Relaxed structures from a DFT study of SiH3 adsorbed on Si-terminated MnP-type RhSi(011) (axes b < a < c) precovered with 4.4 CH2CHCH2 per nm²

They can include metastable forms and reference structures, such as a clean host or a free molecule. Learned potentials proposed many of the starting structures, and made any amorphous part.

A slab (C21H38Rh48Si49), relaxed in rev-vdW-DF2 with the first 48 atoms held:
156
Lattice="13.2151 0 0 -5.5688 11.9845 0 0 0 25" pbc="T T F"
Si 12.645 1.027 6
Si 5.431 1.414 6
Si 7.949 4.023 6
Si 0.735 4.41 6
Si 3.253 7.019 6
Si 9.255 7.406 6
Si -1.443 10.016 6
Si 4.559 10.403 6
Rh 10.353 0.718 6.726
Rh 1.421 2.201 6.726
Rh 5.657 3.714 6.726
Rh 9.94 5.197 6.726
Rh 0.961 6.71 6.726
Rh 5.244 8.194 6.726
Rh -3.735 9.707 6.726
Rh 0.548 11.19 6.726
Rh 3.475 0.243 6.992
Rh 7.711 1.756 6.992
Rh -1.221 3.239 6.992
Rh 3.015 4.752 6.992
Rh 7.298 6.235 6.992
Rh -1.681 7.748 6.992
Rh 2.602 9.231 6.992
Rh 6.838 10.744 6.992
Si 3.701 2.543 7.718
Si 9.702 2.93 7.718
Si -0.995 5.539 7.718
Si 5.006 5.926 7.718
Si 7.524 8.535 7.718
Si 0.31 8.922 7.718
Si 2.828 11.531 7.718
Si -4.386 11.918 7.718
Si 0.161 2.173 8.795
Si 6.162 2.559 8.795
Si 8.68 5.169 8.795
Si 1.466 5.556 8.795
Si 3.984 8.165 8.795
Si -3.23 8.552 8.795
Si -0.712 11.161 8.795
Si 5.289 11.548 8.795
Rh 6.848 0.35 9.521
Rh 11.084 1.863 9.521
Rh 2.152 3.346 9.521
Rh 6.388 4.859 9.521
Rh -2.544 6.343 9.521
Rh 1.692 7.856 9.521
Rh 5.975 9.339 9.521
Rh -3.004 10.852 9.521
Rh 4.221 1.383 9.735
Rh 8.435 2.935 9.707
Rh -0.447 4.412 9.743
Rh 3.757 5.95 9.746
Rh 8.075 7.406 9.742
Rh -0.944 8.938 9.715
Rh 7.562 11.91 9.713
Rh 3.333 10.369 9.754
Si 1.93 1.081 10.444
Si -0.292 6.732 10.449
Si 9.102 0.728 10.452
Si 4.42 3.717 10.462
Si 10.443 4.081 10.474
Si 5.796 7.06 10.485
Si 8.271 9.693 10.516
Si 1.03 10.079 10.574
Si 5.68 0.397 11.636
Si 4.77 9.364 11.63
Si 11.636 0.779 11.701
Si 0.95 3.37 11.697
Si 6.932 3.8 11.706
Si 9.454 6.384 11.706
Si 2.196 6.761 11.671
Si -2.461 9.753 11.666
Rh -1.395 3.124 12.142
Rh 7.724 1.584 12.187
Rh 3.001 4.538 12.178
Rh 7.101 6.141 12.22
Rh -1.68 7.547 12.16
Rh 6.819 10.531 12.179
Rh 3.312 0.087 12.285
Rh 0.679 1.104 12.397
Rh 4.971 2.549 12.389
Rh 0.264 5.508 12.422
Rh 2.478 9.09 12.382
Rh 4.115 11.555 12.367
Rh 9.202 4.113 12.457
Rh 4.415 7.069 12.461
Rh 8.828 8.522 12.596
Rh -0.159 10.179 12.707
Si -1.998 5.26 13.23
Si 6.516 8.302 13.222
Si 9.926 1.895 13.274
Si 2.663 2.336 13.273
Si 5.215 4.859 13.284
Si 0.457 7.896 13.259
Si -4.271 10.961 13.286
Si 1.885 11.413 13.347
Si -1.203 11.719 14.332
C 3.366 8.985 14.41
H -0.517 10.158 14.428
C 4.289 7.867 14.507
H -2.512 9.002 14.621
H 3.879 9.936 14.589
H 5.336 0.811 14.708
C 0.125 5.752 14.689
H 9.548 6.82 14.726
H 0.825 4.92 14.824
C 8.985 7.747 14.81
C -3.599 8.98 14.761
H 7.242 3.133 14.906
H 3.851 6.933 14.895
H 12.042 0.401 14.95
C -1.304 5.441 15.028
C 0.642 7.114 15.014
C 5.692 8.182 14.953
H 2.466 8.886 15.017
C -4.26 10.284 15.09
C 10.358 1.8 15.161
C 2.515 2.553 15.192
C 5.57 4.529 15.171
H 10.959 2.713 15.316
H 1.703 7.081 15.3
H 8.014 7.66 15.288
C 2.054 11.717 15.264
H 7.449 0.815 15.381
H 2.658 3.624 15.419
C 6.966 4.07 15.409
H 7.904 10.139 15.386
H 3.132 11.557 15.43
H 4.859 3.742 15.468
H 6.13 7.326 15.486
C 11.163 0.615 15.573
H 0.993 1.008 15.595
H 3.398 2.024 15.603
H -1.393 4.478 15.554
H -1.789 6.235 15.616
H 5.757 9.083 15.583
H -2.015 11.543 15.572
H 9.443 1.898 15.768
C 1.272 2.04 15.832
H 5.339 5.429 15.767
H 0.061 7.642 15.789
H -3.731 10.863 15.857
C 7.891 4.702 16.142
H 8.901 4.3 16.254
H 1.386 9.87 16.283
C 1.274 10.96 16.276
C 5.342 11.812 16.627
C 0.495 2.737 16.67
H 7.671 5.636 16.666
H 6 10.978 16.883
H 0.74 3.764 16.953
H -0.398 2.293 17.113
H 5.883 0.605 17.248
C 0.465 11.508 17.194
H 10.056 0 17.287
H -0.07 10.895 17.92

A slab (C21H38Rh48Si49), relaxed in rev-vdW-DF2 with the first 48 atoms held:
156
Lattice="13.2151 0 0 -5.5688 11.9845 0 0 0 25" pbc="T T F"
Si 12.645 1.027 6
Si 5.431 1.414 6
Si 7.949 4.023 6
Si 0.735 4.41 6
Si 3.253 7.019 6
Si 9.255 7.406 6
Si -1.443 10.016 6
Si 4.559 10.403 6
Rh 10.353 0.718 6.726
Rh 1.421 2.201 6.726
Rh 5.657 3.714 6.726
Rh 9.94 5.197 6.726
Rh 0.961 6.71 6.726
Rh 5.244 8.194 6.726
Rh -3.735 9.707 6.726
Rh 0.548 11.19 6.726
Rh 3.475 0.243 6.992
Rh 7.711 1.756 6.992
Rh -1.221 3.239 6.992
Rh 3.015 4.752 6.992
Rh 7.298 6.235 6.992
Rh -1.681 7.748 6.992
Rh 2.602 9.231 6.992
Rh 6.838 10.744 6.992
Si 3.701 2.543 7.718
Si 9.702 2.93 7.718
Si -0.995 5.539 7.718
Si 5.006 5.926 7.718
Si 7.524 8.535 7.718
Si 0.31 8.922 7.718
Si 2.828 11.531 7.718
Si -4.386 11.918 7.718
Si 0.161 2.173 8.795
Si 6.162 2.559 8.795
Si 8.68 5.169 8.795
Si 1.466 5.556 8.795
Si 3.984 8.165 8.795
Si -3.23 8.552 8.795
Si -0.712 11.161 8.795
Si 5.289 11.548 8.795
Rh 6.848 0.35 9.521
Rh 11.084 1.863 9.521
Rh 2.152 3.346 9.521
Rh 6.388 4.859 9.521
Rh -2.544 6.343 9.521
Rh 1.692 7.856 9.521
Rh 5.975 9.339 9.521
Rh -3.004 10.852 9.521
Rh 4.224 1.384 9.734
Rh 8.436 2.934 9.714
Rh -0.44 4.415 9.741
Rh -0.938 8.946 9.72
Rh 3.349 10.376 9.724
Rh 7.564 11.916 9.701
Rh 3.754 5.959 9.772
Rh 8.068 7.403 9.753
Si 1.933 1.087 10.448
Si 9.108 0.726 10.455
Si 4.397 3.728 10.483
Si 10.454 4.082 10.457
Si -0.28 6.731 10.454
Si 5.777 7.058 10.535
Si 8.269 9.692 10.492
Si 1.052 10.079 10.529
Si 5.69 0.389 11.64
Si 11.643 0.796 11.701
Si 0.984 3.389 11.721
Si 6.936 3.792 11.697
Si 9.439 6.386 11.701
Si 2.249 6.762 11.718
Si 4.755 9.345 11.67
Si -2.474 9.751 11.661
Rh -1.38 3.139 12.132
Rh -1.701 7.531 12.14
Rh 6.839 10.556 12.14
Rh 7.734 1.562 12.201
Rh 2.402 9.135 12.242
Rh 3.32 0.087 12.29
Rh 3.02 4.53 12.262
Rh 7.108 6.143 12.256
Rh 0.684 1.125 12.398
Rh 4.979 2.53 12.374
Rh 9.201 4.108 12.432
Rh 0.28 5.541 12.441
Rh 4.144 11.551 12.363
Rh 4.474 7.064 12.609
Rh 8.823 8.532 12.59
Rh -0.185 10.16 12.638
Si -2 5.258 13.211
Si 0.428 7.921 13.234
Si 6.522 8.393 13.247
Si 9.929 1.91 13.272
Si 2.687 2.307 13.311
Si 5.257 4.821 13.301
Si -4.271 10.98 13.277
Si 1.941 11.321 13.323
H -0.494 10.078 14.349
Si -1.17 11.64 14.325
H 2.977 8.454 14.645
H -2.527 9.037 14.612
C 0.066 5.889 14.746
H 9.618 6.851 14.701
C 3.497 7.494 14.694
C -3.615 9.001 14.75
H 5.413 0.658 14.78
H 2.897 6.597 14.849
C 9.005 7.747 14.793
H 0.921 5.219 14.87
H 5.594 3.137 15.043
H 7.848 4.284 15.029
C -1.286 5.329 15.025
C 4.85 7.468 14.969
C 5.751 8.642 15.004
H 5.215 9.604 14.986
H 12.354 1.21 15.095
C 5.654 4.239 15.125
C 0.312 7.319 15.058
C -4.277 10.306 15.079
C 10.262 1.902 15.177
C 2.547 2.2 15.246
C 2.21 11.453 15.246
H 5.296 6.539 15.32
H 8.038 7.589 15.263
H 3.306 11.299 15.305
H 2.143 1.186 15.418
H 10.469 2.964 15.399
H -1.237 4.287 15.373
H 7.886 10.179 15.367
H 7.58 0.518 15.517
H -0.545 7.816 15.54
C 11.399 1.044 15.614
H 0.621 3.162 15.643
C 6.997 4.624 15.637
H -1.947 11.359 15.568
H 9.337 1.64 15.713
H 3.57 2.225 15.66
H -1.871 5.939 15.731
H 1.215 7.484 15.659
H 4.842 4.555 15.802
H -3.745 10.884 15.845
C 1.679 3.187 15.933
H 6.436 8.618 15.862
H 1.744 9.46 16.041
C 1.51 10.522 16.159
C 11.335 0.098 16.559
C 7.24 5.341 16.742
H 6.642 11.493 16.834
C 2.073 4.058 16.871
H 8.258 5.583 17.051
C 0.629 10.872 17.106
H 4.842 11.88 17.108
H 3.11 4.096 17.216
H 1.369 4.747 17.341
H 0.364 11.918 17.282
H 6.431 5.696 17.387
H 0.148 10.125 17.74

A slab (C21H38Rh48Si49), relaxed in rev-vdW-DF2 with the first 48 atoms held:
156
Lattice="13.2151 0 0 -5.5688 11.9845 0 0 0 25" pbc="T T F"
Si 12.645 1.027 6
Si 5.431 1.414 6
Si 7.949 4.023 6
Si 0.735 4.41 6
Si 3.253 7.019 6
Si 9.255 7.406 6
Si -1.443 10.016 6
Si 4.559 10.403 6
Rh 10.353 0.718 6.726
Rh 1.421 2.201 6.726
Rh 5.657 3.714 6.726
Rh 9.94 5.197 6.726
Rh 0.961 6.71 6.726
Rh 5.244 8.194 6.726
Rh -3.735 9.707 6.726
Rh 0.548 11.19 6.726
Rh 3.475 0.243 6.992
Rh 7.711 1.756 6.992
Rh -1.221 3.239 6.992
Rh 3.015 4.752 6.992
Rh 7.298 6.235 6.992
Rh -1.681 7.748 6.992
Rh 2.602 9.231 6.992
Rh 6.838 10.744 6.992
Si 3.701 2.543 7.718
Si 9.702 2.93 7.718
Si -0.995 5.539 7.718
Si 5.006 5.926 7.718
Si 7.524 8.535 7.718
Si 0.31 8.922 7.718
Si 2.828 11.531 7.718
Si -4.386 11.918 7.718
Si 0.161 2.173 8.795
Si 6.162 2.559 8.795
Si 8.68 5.169 8.795
Si 1.466 5.556 8.795
Si 3.984 8.165 8.795
Si -3.23 8.552 8.795
Si -0.712 11.161 8.795
Si 5.289 11.548 8.795
Rh 6.848 0.35 9.521
Rh 11.084 1.863 9.521
Rh 2.152 3.346 9.521
Rh 6.388 4.859 9.521
Rh -2.544 6.343 9.521
Rh 1.692 7.856 9.521
Rh 5.975 9.339 9.521
Rh -3.004 10.852 9.521
Rh 4.222 1.384 9.734
Rh 8.434 2.935 9.708
Rh -0.448 4.41 9.741
Rh 8.074 7.406 9.743
Rh -0.943 8.94 9.716
Rh 7.561 11.909 9.711
Rh 3.756 5.947 9.753
Rh 3.335 10.37 9.751
Si 1.931 1.084 10.442
Si -0.292 6.73 10.446
Si 9.102 0.729 10.453
Si 4.413 3.718 10.472
Si 10.444 4.082 10.47
Si 5.795 7.059 10.484
Si 8.269 9.693 10.516
Si 1.037 10.081 10.559
Si 5.682 0.401 11.634
Si 4.77 9.365 11.629
Si 11.632 0.782 11.703
Si 0.951 3.371 11.709
Si 6.925 3.799 11.711
Si 9.448 6.388 11.707
Si 2.2 6.751 11.671
Si -2.467 9.748 11.662
Rh -1.396 3.127 12.141
Rh 7.725 1.584 12.192
Rh 2.994 4.525 12.204
Rh 7.098 6.141 12.222
Rh -1.689 7.545 12.152
Rh 6.815 10.532 12.177
Rh 3.315 0.078 12.271
Rh 0.673 1.104 12.388
Rh 4.969 2.547 12.395
Rh 9.197 4.115 12.45
Rh 0.258 5.523 12.424
Rh 2.48 9.086 12.371
Rh 4.117 11.559 12.37
Rh 4.415 7.067 12.46
Rh 8.824 8.528 12.601
Rh -0.154 10.17 12.683
Si -2.007 5.263 13.226
Si 0.454 7.901 13.246
Si 6.512 8.301 13.225
Si 9.929 1.905 13.277
Si 2.661 2.308 13.299
Si 5.205 4.861 13.291
Si -4.275 10.97 13.281
Si 1.887 11.406 13.34
Si -1.199 11.664 14.319
C 3.366 8.982 14.398
H -0.48 10.104 14.392
C 4.286 7.863 14.506
H -2.524 9.032 14.632
H 3.881 9.933 14.574
H 5.321 0.759 14.728
C 0.095 5.819 14.688
H 9.552 6.845 14.739
H 0.839 5.022 14.773
C 8.98 7.768 14.82
C -3.612 9.005 14.769
H 3.845 6.933 14.899
H 12.275 0.845 15.038
H 7.175 3.096 14.959
C -1.313 5.448 15.029
C 0.585 7.181 15.026
C 5.687 8.185 14.955
H 2.463 8.887 15.002
C -4.282 10.307 15.088
C 10.325 1.859 15.174
C 2.493 2.17 15.233
C 5.534 4.539 15.179
H 8.009 7.674 15.296
C 2.062 11.701 15.261
H 7.441 0.796 15.38
H 2.089 1.153 15.376
H 10.725 2.87 15.363
C 6.913 4.047 15.443
H 1.63 7.154 15.369
H 7.878 10.16 15.364
H 3.145 11.557 15.42
H 4.79 3.777 15.46
H -1.364 4.47 15.534
H 6.128 7.332 15.492
C 11.324 0.834 15.588
H -1.826 6.207 15.639
H 5.748 9.089 15.583
H -1.979 11.39 15.557
H 3.511 2.181 15.659
H 0.552 3.075 15.686
H 9.393 1.765 15.753
H 5.314 5.448 15.764
H -0.041 7.723 15.752
C 1.618 3.137 15.941
H -3.769 10.892 15.862
C 7.845 4.675 16.172
H 8.843 4.253 16.306
H 1.43 9.848 16.295
C 1.297 10.934 16.279
C 5.58 11.91 16.557
H 7.64 5.625 16.673
H 6.367 11.2 16.818
C 2.019 4.027 16.858
H 4.659 11.864 17.145
H 5.876 0.568 17.241
H 3.067 4.105 17.16
C 0.478 11.473 17.193
H 1.312 4.7 17.345
H -0.046 10.855 17.923

A slab (C21H38Rh48Si49), relaxed in rev-vdW-DF2 with the first 48 atoms held:
156
Lattice="13.2151 0 0 -5.5688 11.9845 0 0 0 25" pbc="T T F"
Si 12.645 1.027 6
Si 5.431 1.414 6
Si 7.949 4.023 6
Si 0.735 4.41 6
Si 3.253 7.019 6
Si 9.255 7.406 6
Si -1.443 10.016 6
Si 4.559 10.403 6
Rh 10.353 0.718 6.726
Rh 1.421 2.201 6.726
Rh 5.657 3.714 6.726
Rh 9.94 5.197 6.726
Rh 0.961 6.71 6.726
Rh 5.244 8.194 6.726
Rh -3.735 9.707 6.726
Rh 0.548 11.19 6.726
Rh 3.475 0.243 6.992
Rh 7.711 1.756 6.992
Rh -1.221 3.239 6.992
Rh 3.015 4.752 6.992
Rh 7.298 6.235 6.992
Rh -1.681 7.748 6.992
Rh 2.602 9.231 6.992
Rh 6.838 10.744 6.992
Si 3.701 2.543 7.718
Si 9.702 2.93 7.718
Si -0.995 5.539 7.718
Si 5.006 5.926 7.718
Si 7.524 8.535 7.718
Si 0.31 8.922 7.718
Si 2.828 11.531 7.718
Si -4.386 11.918 7.718
Si 0.161 2.173 8.795
Si 6.162 2.559 8.795
Si 8.68 5.169 8.795
Si 1.466 5.556 8.795
Si 3.984 8.165 8.795
Si -3.23 8.552 8.795
Si -0.712 11.161 8.795
Si 5.289 11.548 8.795
Rh 6.848 0.35 9.521
Rh 11.084 1.863 9.521
Rh 2.152 3.346 9.521
Rh 6.388 4.859 9.521
Rh -2.544 6.343 9.521
Rh 1.692 7.856 9.521
Rh 5.975 9.339 9.521
Rh -3.004 10.852 9.521
Rh 3.74 5.918 9.712
Rh 8.046 7.38 9.746
Rh -0.942 8.922 9.746
Rh 3.349 10.384 9.707
Rh 7.578 11.953 9.733
Rh 4.251 1.409 9.809
Rh 8.455 2.959 9.754
Rh -0.45 4.412 9.752
Si 9.108 0.729 10.441
Si 8.244 9.71 10.441
Si 1.968 1.081 10.473
Si 4.425 3.716 10.505
Si 10.483 4.08 10.498
Si 5.76 7.065 10.476
Si 1.035 10.086 10.507
Si -0.267 6.7 10.557
Si 6.88 3.765 11.648
Si 9.494 6.427 11.623
Si 4.718 9.392 11.646
Si -2.456 9.728 11.624
Si 5.647 0.368 11.692
Si 11.581 0.836 11.706
Si 0.912 3.413 11.703
Si 2.206 6.755 11.663
Rh 6.782 10.567 12.089
Rh 7.694 1.522 12.171
Rh 3.002 4.523 12.199
Rh 2.408 9.14 12.156
Rh 3.277 0.026 12.319
Rh -1.451 3.173 12.254
Rh 7.152 6.131 12.348
Rh -1.668 7.567 12.274
Rh 0.61 1.103 12.402
Rh 4.466 7.114 12.393
Rh 8.765 8.604 12.423
Rh 4.116 11.576 12.371
Rh 9.086 4.14 12.466
Rh 4.994 2.504 12.563
Rh 0.298 5.553 12.637
Rh -0.181 10.137 12.681
Si 6.409 8.389 13.215
Si 9.855 1.925 13.302
Si 2.691 2.276 13.259
Si 5.129 4.992 13.266
Si -2.016 5.333 13.256
Si 0.587 7.955 13.302
Si -4.343 10.892 13.277
Si 1.946 11.247 13.348
Si -1.805 10.828 14.347
H 7.025 3.011 14.412
C 8.003 6.257 14.37
H -0.33 9.969 14.385
C 8.895 5.11 14.48
H 8.546 7.209 14.509
C 0.781 1.204 14.638
H 2.267 5.636 14.611
H 5.881 0.878 14.653
C 5.961 3.02 14.665
H -0.172 1.723 14.784
C 5.318 1.803 14.76
C 1.228 5.925 14.803
H -2.682 9.696 14.824
H 0.472 3.895 14.877
H 8.414 4.215 14.896
C 0.252 4.954 14.933
C 10.3 5.366 14.948
C 1.999 1.986 15.033
H 7.118 6.226 15.01
H 5.746 9.825 15.013
C -4.801 11.721 14.983
C 5.36 4.326 15.055
C 0.948 7.366 15.095
C 6.065 8.767 15.083
C 9.748 1.831 15.241
H 4.021 7.99 15.177
C 2.303 10.912 15.249
H 7.398 11.373 15.215
H 4.39 1.741 15.316
H 2.26 9.813 15.273
H 3.368 11.187 15.343
H 8.754 1.376 15.385
H 4.365 4.196 15.511
H -0.663 5.223 15.455
H -2.8 6.302 15.52
H 2.679 1.366 15.635
H 1.792 2.904 15.6
H 9.693 2.853 15.643
H 10.671 4.522 15.55
H 1.789 7.878 15.581
H -1.597 11.641 15.581
H 10.917 0.016 15.683
H 5.991 4.917 15.731
H 0.041 7.484 15.711
C 4.983 7.96 15.706
H 6.998 8.746 15.672
H -4.131 11.472 15.824
C 10.784 1.065 15.978
C 1.513 11.48 16.369
H 7.215 0.563 16.582
C 5.09 7.222 16.818
C 11.56 1.561 16.949
H 0.493 9.718 16.981
C 0.659 10.787 17.134
H 4.244 6.652 17.208
H 11.464 2.599 17.282
H 12.317 0.951 17.444
H 6.025 7.17 17.382
H 0.101 11.264 17.94

A slab (C21H38Rh48Si49), relaxed in rev-vdW-DF2 with the first 48 atoms held:
156
Lattice="13.2151 0 0 -5.5688 11.9845 0 0 0 25" pbc="T T F"
Si 12.645 1.027 6
Si 5.431 1.414 6
Si 7.949 4.023 6
Si 0.735 4.41 6
Si 3.253 7.019 6
Si 9.255 7.406 6
Si -1.443 10.016 6
Si 4.559 10.403 6
Rh 10.353 0.718 6.726
Rh 1.421 2.201 6.726
Rh 5.657 3.714 6.726
Rh 9.94 5.197 6.726
Rh 0.961 6.71 6.726
Rh 5.244 8.194 6.726
Rh -3.735 9.707 6.726
Rh 0.548 11.19 6.726
Rh 3.475 0.243 6.992
Rh 7.711 1.756 6.992
Rh -1.221 3.239 6.992
Rh 3.015 4.752 6.992
Rh 7.298 6.235 6.992
Rh -1.681 7.748 6.992
Rh 2.602 9.231 6.992
Rh 6.838 10.744 6.992
Si 3.701 2.543 7.718
Si 9.702 2.93 7.718
Si -0.995 5.539 7.718
Si 5.006 5.926 7.718
Si 7.524 8.535 7.718
Si 0.31 8.922 7.718
Si 2.828 11.531 7.718
Si -4.386 11.918 7.718
Si 0.161 2.173 8.795
Si 6.162 2.559 8.795
Si 8.68 5.169 8.795
Si 1.466 5.556 8.795
Si 3.984 8.165 8.795
Si -3.23 8.552 8.795
Si -0.712 11.161 8.795
Si 5.289 11.548 8.795
Rh 6.848 0.35 9.521
Rh 11.084 1.863 9.521
Rh 2.152 3.346 9.521
Rh 6.388 4.859 9.521
Rh -2.544 6.343 9.521
Rh 1.692 7.856 9.521
Rh 5.975 9.339 9.521
Rh -3.004 10.852 9.521
Rh 4.226 1.39 9.738
Rh 8.435 2.934 9.709
Rh -0.445 4.416 9.742
Rh -0.942 8.937 9.723
Rh 7.559 11.909 9.701
Rh 3.755 5.942 9.754
Rh 8.085 7.417 9.758
Rh 3.333 10.37 9.754
Si 1.937 1.085 10.432
Si 9.103 0.727 10.455
Si 4.413 3.716 10.491
Si 10.447 4.081 10.462
Si -0.297 6.735 10.459
Si 5.794 7.063 10.477
Si 8.268 9.706 10.5
Si 1.033 10.081 10.575
Si 5.679 0.405 11.64
Si 4.763 9.357 11.631
Si 11.624 0.76 11.707
Si 0.955 3.357 11.688
Si 6.926 3.788 11.703
Si 9.45 6.371 11.714
Si 2.202 6.745 11.669
Si -2.445 9.762 11.664
Rh -1.394 3.104 12.118
Rh 7.724 1.578 12.191
Rh 2.999 4.522 12.223
Rh 7.105 6.136 12.202
Rh -1.69 7.541 12.182
Rh 6.811 10.514 12.154
Rh 3.317 0.095 12.279
Rh 0.666 1.081 12.359
Rh 4.97 2.551 12.424
Rh 9.203 4.102 12.444
Rh 0.268 5.498 12.417
Rh 2.476 9.08 12.379
Rh 4.111 11.55 12.374
Rh 4.417 7.056 12.454
Rh 8.827 8.529 12.586
Rh -0.163 10.175 12.705
Si -1.982 5.202 13.229
Si 0.471 7.892 13.248
Si 6.511 8.284 13.212
Si -4.26 10.95 13.249
Si 9.925 1.895 13.28
Si 2.637 2.315 13.297
Si 5.235 4.866 13.296
Si 1.881 11.404 13.351
Si -1.215 11.717 14.335
C 3.376 8.965 14.404
H -0.553 10.148 14.424
C 4.288 7.838 14.51
C -3.276 8.124 14.608
H -2.285 8.587 14.58
H 3.9 9.913 14.572
H 5.337 0.79 14.729
C 0.189 5.737 14.661
H 7.7 3.698 14.81
H 0.969 4.98 14.798
H 9.899 7.054 14.804
H 3.842 6.91 14.901
C 5.693 8.152 14.945
C 8.809 8.872 14.917
C -1.209 5.305 15.01
C 0.599 7.133 15.011
H 2.476 8.882 15.014
H 12.235 0.911 15.135
H 1.082 2.854 15.131
C -4.425 10.363 15.074
C 10.262 1.886 15.187
C 2.044 2.309 15.155
C 5.71 4.556 15.156
H 7.969 8.311 15.329
C 2.052 11.689 15.272
H 7.442 0.785 15.397
H 1.803 1.251 15.357
H 10.627 2.909 15.378
H 5.236 3.59 15.394
H -1.216 4.287 15.43
C 7.176 4.473 15.39
H 1.633 7.165 15.386
H 7.797 10.706 15.401
H 3.132 11.53 15.437
H 6.156 7.292 15.451
H 5.763 9.049 15.583
H -2.039 11.537 15.568
C 11.266 0.888 15.652
H 9.312 1.78 15.732
H -1.709 5.994 15.709
H -0.069 7.626 15.736
H 5.232 5.311 15.803
H -3.674 10.719 15.793
C 2.931 2.842 16.222
C 7.895 5.228 16.232
H 8.972 5.081 16.342
H 1.371 9.831 16.267
C 1.27 10.921 16.276
H 3.836 2.257 16.425
C 5.502 11.975 16.628
H 1.808 4.553 16.804
C 2.707 3.946 16.945
H 7.435 5.998 16.857
H 6.288 11.281 16.931
C 0.469 11.462 17.204
H 4.561 11.923 17.182
H 5.898 0.56 17.276
H 3.408 4.274 17.713
H -0.071 10.844 17.922

A slab (C21H35Rh48Si48), relaxed in rev-vdW-DF2 with the first 48 atoms held:
152
Lattice="13.2151 0 0 -5.5688 11.9845 0 0 0 25" pbc="T T F"
Si 12.645 1.027 6
Si 5.431 1.414 6
Si 7.949 4.023 6
Si 0.735 4.41 6
Si 3.253 7.019 6
Si 9.255 7.406 6
Si -1.443 10.016 6
Si 4.559 10.403 6
Rh 10.353 0.718 6.726
Rh 1.421 2.201 6.726
Rh 5.657 3.714 6.726
Rh 9.94 5.197 6.726
Rh 0.961 6.71 6.726
Rh 5.244 8.194 6.726
Rh -3.735 9.707 6.726
Rh 0.548 11.19 6.726
Rh 3.475 0.243 6.992
Rh 7.711 1.756 6.992
Rh -1.221 3.239 6.992
Rh 3.015 4.752 6.992
Rh 7.298 6.235 6.992
Rh -1.681 7.748 6.992
Rh 2.602 9.231 6.992
Rh 6.838 10.744 6.992
Si 3.701 2.543 7.718
Si 9.702 2.93 7.718
Si -0.995 5.539 7.718
Si 5.006 5.926 7.718
Si 7.524 8.535 7.718
Si 0.31 8.922 7.718
Si 2.828 11.531 7.718
Si -4.386 11.918 7.718
Si 0.161 2.173 8.795
Si 6.162 2.559 8.795
Si 8.68 5.169 8.795
Si 1.466 5.556 8.795
Si 3.984 8.165 8.795
Si -3.23 8.552 8.795
Si -0.712 11.161 8.795
Si 5.289 11.548 8.795
Rh 6.848 0.35 9.521
Rh 11.084 1.863 9.521
Rh 2.152 3.346 9.521
Rh 6.388 4.859 9.521
Rh -2.544 6.343 9.521
Rh 1.692 7.856 9.521
Rh 5.975 9.339 9.521
Rh -3.004 10.852 9.521
Rh 4.236 1.391 9.712
Rh 8.436 2.939 9.705
Rh -0.448 4.406 9.741
Rh 8.074 7.411 9.746
Rh -0.954 8.935 9.697
Rh 3.347 10.37 9.749
Rh 7.565 11.918 9.725
Rh 3.759 5.955 9.752
Si -0.289 6.729 10.44
Si 9.107 0.728 10.455
Si 1.954 1.067 10.467
Si 4.416 3.723 10.46
Si 10.444 4.084 10.479
Si 5.793 7.067 10.497
Si 8.265 9.7 10.541
Si 1.063 10.067 10.504
Si 4.792 9.388 11.643
Si 5.642 0.408 11.695
Si 11.62 0.789 11.717
Si 0.956 3.372 11.709
Si 6.929 3.823 11.707
Si 9.444 6.41 11.717
Si 2.209 6.769 11.681
Si -2.469 9.793 11.689
Rh -1.693 7.543 12.136
Rh 3.302 0.165 12.208
Rh 7.713 1.598 12.165
Rh -1.406 3.14 12.16
Rh 3.002 4.544 12.19
Rh 7.102 6.169 12.237
Rh 6.832 10.557 12.226
Rh 0.663 1.126 12.4
Rh 4.979 2.581 12.39
Rh 0.268 5.519 12.412
Rh 2.485 9.101 12.382
Rh -0.184 10.112 12.441
Rh 4.093 11.568 12.389
Rh 9.195 4.132 12.455
Rh 4.423 7.094 12.482
Rh 8.833 8.557 12.619
Si -2.002 5.29 13.226
Si 0.444 7.902 13.228
Si 6.527 8.325 13.248
Si 9.893 1.909 13.274
Si 2.701 2.303 13.284
Si 5.217 4.878 13.296
Si -4.191 11.001 13.273
Si 1.785 11.377 13.253
C 3.329 9.081 14.43
C 4.264 7.972 14.519
H -2.404 8.952 14.559
H 3.805 10.049 14.641
C 0.118 5.787 14.696
H 0.833 4.963 14.803
H 9.451 6.894 14.788
C -3.476 9.037 14.772
H 7.261 3.193 14.948
H 3.826 7.026 14.879
C 8.991 7.877 14.877
C -1.304 5.455 15.026
C 0.619 7.151 15.007
C 5.67 8.265 14.966
H 2.408 8.955 15.005
H 11.853 0.337 15.071
H 6.611 0.733 15.113
C -3.986 10.406 15.092
C 1.547 11.736 15.14
C 10.228 1.819 15.177
C 2.543 2.41 15.21
C 5.572 4.575 15.186
H 1.679 7.138 15.299
H -1.179 11.383 15.28
H 10.848 2.711 15.372
C 6.975 4.139 15.427
H 8.036 7.906 15.398
H 0.846 1.025 15.476
H 2.815 3.425 15.542
H 4.873 3.781 15.492
H -1.382 4.48 15.53
H 6.086 7.415 15.526
C 10.949 0.599 15.636
H 3.341 1.725 15.565
H -1.803 6.233 15.624
H 5.758 9.185 15.565
H 8.238 10.372 15.573
H 2.544 11.887 15.577
H 9.276 1.952 15.72
H -3.297 11.003 15.703
C 1.226 2.008 15.777
H 5.328 5.479 15.769
H 0.025 7.694 15.758
C -0.594 10.676 15.878
C 0.743 10.747 15.905
C 7.896 4.801 16.139
H 8.91 4.414 16.258
H -1.143 9.927 16.451
H 1.297 10.02 16.512
C 0.488 2.745 16.616
H 7.667 5.745 16.64
C 5.018 11.81 16.669
H -0.465 2.379 17.003
H 0.826 3.726 16.962
H 5.608 10.941 16.966
H 9.703 0.048 17.273
